DFT results

Task: estimate the DFT (r2SCAN) result for BaY2PdO5 in P4/mbm.
Answer: frequency of the highest polar LO mode 710 cm-1